{"formula": "hexagonal GaLuO3", "sg": "#194", "xc": "PBEsol", "theoretical lowest direct band-gap energy E_dir [eV]": 2.436}
{"formula": "monoclinic ordered Ta0.5Nb0.5N", "sg": "#12", "case": "(001)-plane biaxial strain: +3%", "xc": "PBEsol", "lattice constant a [Å]": 12.55, "cell parameter along the b axis [Å]": 3.038, "c lattice constant [Å]": 5.064, "density ρ [g/cc]": 11.54, "average nearest-neighbor distance [Å]": 2.177, "shortest N–X distance (X in the first shell) [Å]": 2.154}
{"formula": "tetragonal Si2Th3", "sg": "#127", "case": "(100)-plane biaxial strain: -1%", "xc": "r²SCAN", "remark": "without LO-TO splitting", "top zone-centre optical mode [cm^-1]": 332}
{"formula": "InGaAsSb", "sg": "Pm", "xc": "PET-OMAD-S (machine-learned potential)", "mean atomic volume [Å^3/atom]": 28}